Co₃Nb₂Rh₃ (space group Fmmm, #69) / HSE06 hybrid DFT / heat of formation: -0.2 eV per atom
Ca3GeO (space group Imma) / DFT (PBEsol) / heat of formation: -1.6 eV per atom